DFT results

Calculations on LaRh2Ga (space group P63/mmc) with r2SCAN yield a density of 8.84 g/cm³, a cohesive energy of 5.18 eV/atom and a states at Fermi level of 0.52 per eV per atom. With r2SCAN, we obtain for KCa3OsO6 (space group R-3c) a formation energy of -2.37 eV per atom. With r2SCAN, we obtain for BaSrRh4Ge4 (space group P4/mmm) (no spin) a volume of 20.2 Å³ per atom. With HSE06+D3, we obtain for Na4NbS2F3 (space group R3m) a calculated band gap of 1.81 eV. Calculations on Th2Zn17-type Y2Fe17 with r2SCAN yield a volume of 13.8 Å³ per atom. With r2SCAN+rVV10, we obtain for CsTcCl6 (space group R-3) a density of 3.46 g/cm³, a cohesive energy of 3.24 eV/atom and a states at Fermi level of 0.421 per eV per atom. Calculations on KFe4Se4 (space group Amm2) (compare: mixture) with PBE against the same mixture yield an energy in PBE above the mixture of its competing phases of 41 meV per atom. Calculations on Os3As2P4 (space group Pnnm) with r2SCAN yield a Young's modulus of 375 GPa. Calculations on K2Zn3SiAs4 (space group C222) with HSE06 yield a calculated band gap of 1.01 eV. With r2SCAN+U, we obtain for LiNiSbO4 (space group Imma) a formation energy of -1.74 eV per atom. With r2SCAN+U, we obtain for LiReO4 (space group P63mc) a calculated band gap of 4.91 eV. Calculations on LiAgF6 (space group R-3) with r2SCAN yield a formation energy of -1.44 eV per atom. Calculations on Lu6O7S2 (space group Pm) with PBE yield a calculated band gap of 2.85 eV. With PBE, we obtain for La5NiPb3 (space group P63/mcm) a density of 7.85 g/cm³, an energy above competing phases of 19 meV/atom, a cohesive energy of 4.40 eV/atom and a states at Fermi level of 1.20 per eV per atom. Calculations on Li3SbSI4 (space group P21) with r2SCAN+D4 yield a formation energy of -0.99 eV per atom. Calculations on Ge3As2Te3 (space group R3m) with r2SCAN+D4 yield a volume of 26.6 Å³ per atom. With PBE0, we obtain for TlMgPS4 (space group I222) a band gap by PBE0 of 4.37 eV. With PBE, we obtain for tetragonal Pt2MnGa a volume of 15.0 Å³ per atom. Calculations on LiLuO2 (space group C2/c) with HSE06 yield a calculated least direct gap of 6.01 eV. With r2SCAN+rVV10, we obtain for Ti6HCl12 (space group R-3) a volume of 19.5 Å³ per atom. With PBE, we obtain for NaBe4As3 (space group Cmcm) a volume of 15.6 Å³ per atom. Calculations on KReN2 (space group P63/mmc) with r2SCAN+rVV10 yield a formation energy of -0.38 eV per atom. Calculations on CdTlSb (space group Pnma) with r2SCAN+rVV10 yield a net magnetic moment of 0.00 μB per atom. Calculations on Mn(OH)3 (space group Cc) with r2SCAN+U+rVV10 yield a volume of 7.4 Å³ per atom. Calculations on Sr2Cr3As2O2 (space group I4/mmm) with r2SCAN+rVV10 yield a shear modulus of 59 GPa and a Young's modulus of 142 GPa. With r2SCAN+D4, we obtain for C2H6O2S (space group Cmcm) a density of 1.56 g/cm³ and an energy above competing phases of 150 meV/atom. Calculations on ordered CdGe0.5Si0.5As2 (space group I-4) (gap: HSE06, wavelength: 827, thickness: 500) with r2SCAN+rVV10 with independent particles and HSE06's gap, where absorption reaches 1 per μm yield a photon energy at which absorption reaches 1 per μm of 1.25 eV. Calculations on Nd2O2(O2) (space group C2/m) with r2SCAN yield a volume of 14.6 Å³ per atom. With r2SCAN, we obtain for Bi2TcO5 (space group C2/m) a lead of parallel spins over the best other order of -199 meV per magnetic atom. With r2SCAN, we obtain for Tm3ScS6 (space group R-3) a density of 5.12 g/cm³. Calculations on SrSeO3 (space group P21/c) with PBE yield a calculated band gap of 4.34 eV. Calculations on Ba2La2Co4O11 (space group Pmmm) with r2SCAN+U yield a volume of 12.8 Å³ per atom.